Calculated properties

Task: estimate the LAK result for Ca2NF (space group P-3m1).
Answer: E_f -2.13 eV atom⁻¹

Q: What does PBE give for InB2N3 (space group Cm)?
A: The E_f is -0.59 eV atom⁻¹.

Q: What does r2SCAN give for NaCl-type VH?
A: The E_f is -0.19 eV atom⁻¹.

Task: estimate the vdW-DF-cx result for Mn2PtNi (space group Pmmm).
Answer: E_f -0.08 eV atom⁻¹